Calculations on F-43m SiGe containing 8.7×10²⁰ cm⁻³ of Bi_Si defects (3.7% of Si sites) (ordered alloy, periodic array of neutral dopants, at the undoped r2SCAN lattice, site symmetry -43m) with r2SCAN (remark: not checked against measurements) yield an average first-shell distance around bismuth of 2.663 Å, a deviation of the bismuth position from the ideal site of 0.00 Å and a mean NN distance d<sub>NN</sub> of the replaced atom (undoped host) of 2.402 Å.
With LAK on r2SCAN geometries, we obtain for heavily indium-doped SiGe (F-43m, 1.5×10²¹ dopant atoms/cm³ on 6.25% of the germanium sites) (ordered alloy, periodic array of neutral dopants, at the undoped r2SCAN lattice, no spin-orbit coupling) (remark: the same calculation in HSE06 missed its lab check) a plasma effective mass of holes (undoped host, rigid bands, same carrier density) of 0.363 m₀ and an unscreened ħω_p (undoped host, rigid bands, same hole concentration) of 2.36 eV.
Calculations on the reactant complex of the gas-phase abstraction Ir(MeCp)(chd) + NH2 → Ir(cyclo[C(CH2)CHCHCHCH])(chd) + NH3 (doublet; chd: 1,3-cyclohexadiene) with ωB97M-V//ωB97X-D3(BJ) (remark: not checked against measurements) yield an enthalpy change from the free reactants at 298 K of -9.0 kJ/mol.
With r2SCAN, we obtain for an O antisite on the N site complexed with F at the O position in disilicon dinitride oxide (Si<sub>2</sub>N<sub>2</sub>O) (Cmc2<sub>1</sub>) (charge -2) (remark: such values missed their lab check; the frozen core may make Si's shifts 10 to 20% too large) a Si 2p XPS binding energy shift from the pristine host (initial-state approximation, one atom 1.2 Å away from the defect center) of -1.78 eV, a Si 2p XPS binding energy shift from the pristine host (initial-state approximation, one atom 1.9 Å away from the defect center) of -2.36 eV, a Si 2p XPS binding energy shift from the pristine host (initial-state approximation, one atom 2.2 Å away from the defect center) of -2.39 eV, a Si 2p XPS binding energy shift from the pristine host (initial-state approximation, one atom 2.8 Å away from the defect center) of -1.72 eV and a Si 2p XPS binding energy shift from the pristine host (initial-state approximation, one atom 3.2 Å away from the defect center) of -1.38 eV.
Calculations on gaseous Ir(Me-amd) (name: (N,N'-dimethylacetamidinato)iridium) with r2SCAN-D4//ωB97X-D3(BJ) (remark: not checked against measurements) yield a VIE of 6.01 eV, an AIE of 5.90 eV, a vertical first electron affinity of 0.40 eV, an electron affinity (adiabatic, anion rearranged) of 0.90 eV and a VDE of the rearranged anion of 1.33 eV.
With optB86b-vdW, we obtain for a stack of MoS2, WS2 and WS2 (bottom to top) in AbA BcB CaC stacking (sites lettered from the bottom, anions in capitals, strained to a common lattice) (remark: not checked against measurements) a van der Waals gap between the facing atomic planes of layers 1 and 2 from the bottom of 3.056 Å and a van der Waals gap between the facing atomic planes of layers 2 and 3 from the bottom of 3.070 Å.
Calculations on CH<sub>2</sub>NH(ads) → CHNH(ads) + H(ads) on HfN(100) with mixed Hf/N termination with RPBE//rev-vdW-DF2 (remark: not checked against measurements; the program warned about an electronic state) yield a ΔE<sub>r</sub> (each adsorbed species calculated separately) of 0.15 eV.
With B2GP-PLYP-D3(BJ)//ωB97X-D3(BJ), we obtain for the gas-phase dissociative ionization e⁻ + AlCl3(OH2) → AlCl3 + H2O⁺ + 2 e⁻ (remark: not checked against measurements) a minimum energy thermochemically required for the reaction at 0 K of 13.59 eV.
Calculations on the C interstitial complexed with a substitutional B dopant in diamond cubic silicon (charge 0, spin 1/2, about C2v symmetry, nucleus: Si with 4 Si at 2.35 to 2.36 Å, 5.41 Å from the atom with the most spin, mean of 4 alike) with PBEsol on HSE06 geometries yield a site spin magnetisation (Voronoi-cell integration) of 0.011 electrons.
With RPBE//rev-vdW-DF2, we obtain for SiI<sub>3</sub>OH* dissociation to SiI<sub>2</sub>OH* + I* over the hexagonal MoSi<sub>2</sub>(10-11) surface with Si termination an E<sub>a</sub>,app (from the gas-phase reactant) of 1.09 eV.
With RPBE//r2SCAN+rVV10, we obtain for a neutral Ga atom on In's site in H-capped InP(001)-2×2 (one H on each dimer, 1.39 nm² cell) (remark: r2SCAN+rVV10 missed its lab check) a segregation energy from the tenth atomic layer to the second atomic layer (negative if favourable) of 0.01 eV, a segregation energy from the tenth atomic layer to the fourth atomic layer (negative if favourable) of -0.19 eV, a segregation energy from the tenth atomic layer to the sixth atomic layer (negative if favourable) of 0.00 eV and a segregation energy from the tenth atomic layer to the eighth atomic layer (negative if favourable) of -0.04 eV.
Calculations on an O atom (bonded to 2 In, 1 Ga and 1 Zn; 2.77 Å from the defect) at an O vacancy (charge 0; the missing O was bonded to 2 In and 1 Zn; nearest metals In at 1.6 Å, In at 2.3 Å, Ga at 2.8 Å, Zn at 2.9 Å and Ga at 3.4 Å) in amorphous In-Ga-Zn oxide (In:Ga:Zn = 3:2:1) with r2SCAN (remark: such values missed their lab check; a learned potential made the glass) yield a nuclear quadrupole coupling constant C_Q of ¹⁷O of 1.87 MHz and a η<sub>Q</sub> of 0.65.